Computed values

Q: What does r2SCAN give for Cd6SeS3Te2 [C2] (+2.4% shear, axes [100] and [010])?
A: The strain energy is 1.108 meV per atom and the τ is 0.511 GPa.

Task: estimate the SevenNet-0 (machine-learned potential) result for RbKAlF5 [Pmmm] (+1.5% shear strain between [010] and [100]).
Answer: strain energy 0.123 meV per atom and τ 0.145 GPa

Q: What does PET-OMat-S+D3(BJ) (machine-learned potential) give for chalcopyrite zinc tin arsenide [I-42d] (uniaxial strain ε = -1.6% along [001])?
A: The strain energy is 0.947 meV per atom and the uniaxial tensile stress (negative in compression) is -0.746 GPa.

Task: estimate the HSE06 result for B4N2PAs [P3m1] (+2.25% shear, axes [11-20] and [0001]).
Answer: strain energy 2.303 meV per atom and τ 3.586 GPa

Task: estimate the Stillinger-Weber (force field) result for ordered Cd0.8Hg0.2Te [R3m] (+1.5% shear, axes [11-20] and [0001]).
Answer: strain energy 0.405 meV per atom and τ 0.253 GPa

Task: estimate the MEAM (force field) result for TiNi5 [Cmmm] (-2% uniaxial strain along [001]).
Answer: strain energy 2.874 meV per atom and uniaxial tensile stress (negative in compression) -3.957 GPa

Q: What does r2SCAN give for B4P3Sb [Amm2] (uniaxial strain ε = -0.75% along [100])?
A: The strain energy is 0.821 meV per atom and the uniaxial tensile stress (negative in compression) is -2.545 GPa.

Task: estimate the MS1 result for ZnSiN2 [R3m] (+4.5% shear strain between [1-100] and [0001]).
Answer: strain energy 5.050 meV per atom and τ 3.294 GPa

Q: What does r2SCAN give for Zn3SSeTe [Cm] (+3.38% shear strain between [001] and [010])?
A: The strain energy is 3.397 meV per atom and the τ is 1.376 GPa.

Task: estimate the PBEsol result for YAlO3 [R-3c] (+2.4% biaxial strain in the (0001) plane).
Answer: strain energy 16.75 meV per atom and half-trace of the in-plane stress tensor (compression negative) 11.08 GPa

Q: What does PBEsol give for Al5P4Sb [I-4] (-4.5% biaxial strain in the (001) plane)?
A: The strain energy is 35.13 meV per atom and the half-trace of the in-plane stress tensor (compression negative) is -5.950 GPa.

Task: estimate the LDA result for LaPtSbO6 [P312] ((0001) biaxial strain, ε∥ = +1.6%, ε⊥ = 0).
Answer: strain energy 8.239 meV per atom and half-trace of the in-plane stress tensor (compression negative) 6.230 GPa

Task: estimate the PET-MAD-S 1.6 (machine-learned potential) result for Co2RhNi3Mg6 [Immm] ((001) biaxial strain, ε∥ = +2%, ε⊥ = 0).
Answer: strain energy 7.856 meV per atom and half-trace of the in-plane stress tensor (compression negative) 4.370 GPa

Task: estimate the spline MEAM (force field) result for bct silicon [I4/mmm] (uniaxial strain ε = -0.75% along [001]).
Answer: strain energy 0.559 meV per atom and uniaxial tensile stress (negative in compression) -1.172 GPa

Q: What does PET-OMat-S (machine-learned potential) give for TiIrGe [P-6m2] (+0.75% uniaxial strain along [0001])?
A: The strain energy is 0.760 meV per atom and the uniaxial tensile stress (negative in compression) is 2.029 GPa.

Q: What does SevenNet-l3i5 (machine-learned potential) give for BaAgAuF6 [C2] (+4.5% shear, axes [001] and [010])?
A: The strain energy is 0.233 meV per atom and the τ is 0.094 GPa.